tetragonal SrRuO3 in I4/mcm, tetragonal, +1% biaxial strain in the (110) plane / r2SCAN meta-GGA / lowest optical phonon at the zone centre (negative if imaginary) -78.58 cm⁻¹
Ba3Sr3P3ICl2 in Cm, -2.4% biaxial strain in the (001) plane / r2SCAN meta-GGA / lowest optical phonon at the zone centre (negative if imaginary) 60.45 cm⁻¹
Nb11Cu in Immm / DFT (PBEsol) / lowest optical phonon at the zone centre (negative if imaginary) 108.3 cm⁻¹
NaRa2O6Br in Fm-3m, cubic, -0.5% biaxial strain in the (001) plane / PET-MAD-S 1.6+D3(BJ) (machine-learned potential) / lowest optical phonon at the zone centre (negative if imaginary) 92.51 cm⁻¹
La2Zn2Sn in Immm, orthorhombic / HSE06 hybrid DFT / lowest optical phonon at the zone centre (negative if imaginary) 79.89 cm⁻¹
CsRbAgSb in Ama2, orthorhombic, +1.5% biaxial strain in the (001) plane / DFT (PBEsol) / lowest optical phonon at the zone centre (negative if imaginary) 30.02 cm⁻¹
Mg2PbSiSb4 in I-4, tetragonal, -0.8% biaxial strain in the (001) plane / PET-MAD-S 1.6+D3(BJ) (machine-learned potential) / lowest optical phonon at the zone centre (negative if imaginary) 41.34 cm⁻¹
Cr2O in P-3m1, trigonal / SevenNet-l3i5 (machine-learned potential) (remark: not the ground state) / lowest optical phonon at the zone centre (negative if imaginary) -142.6 cm⁻¹
MoAs2 in P-6m2, on the lattice of CrAs2 / MACE-MPA-0 (machine-learned potential) (remark: doubtful: it relaxed to a cell whose proportions differ from the given one's by over 8%) / lowest optical phonon at the zone centre (negative if imaginary) 159.3 cm⁻¹
Pd3Si2 in R-3m, rhombohedral, +2.4% biaxial strain in the (0001) plane, other dimensions held / DFT (PBEsol) / lowest optical phonon at the zone centre (negative if imaginary) 57.27 cm⁻¹
ordered GeS0.25Se0.25Te0.5 in R-3m, rhombohedral / PET-MAD-S 1.6 (machine-learned potential) / lowest optical phonon at the zone centre (negative if imaginary) -125.8 cm⁻¹
Cd3In2GaP3Se3 in Cm, monoclinic, at 3 GPa / HISS+SOC / lowest optical phonon at the zone centre (negative if imaginary) 46.52 cm⁻¹
In5AlP4As2 in P3m1 / r2SCAN meta-GGA / lowest optical phonon at the zone centre (negative if imaginary) 33.18 cm⁻¹
SnZr3SSe7 in P3m1 / rVV10 / lowest optical phonon at the zone centre (negative if imaginary) 16.10 cm⁻¹
CuSiSO2 in Pmc21, orthorhombic / rVV10 / lowest optical phonon at the zone centre (negative if imaginary) 57.91 cm⁻¹
ordered Cd0.25Zn0.75S0.5Se0.5 in R3m, rhombohedral / MACE-MPA-0+D3(BJ) (machine-learned potential) / lowest optical phonon at the zone centre (negative if imaginary) 32.29 cm⁻¹